DFT results

Task: estimate the SevenNet-l3i5 (machine-learned potential) result for Mn3NiN (space group Pm-3m) (-1.5% uniaxial strain along [001]).
Answer: energy relative to the unstrained cell 1.009 meV/atom and uniaxial stress, positive in tension -2.119 GPa